DFT results

P migration along C–O–Si⁴⁺ (C on a Si³⁺ site) at the Si(110)/SiO2 interface (model A, across bridge 19, Si–O–Si angle 143°) by PET-MAD (a learned potential) -> reaction energy of the hop 1.38 eV, migration barrier 1.87 eV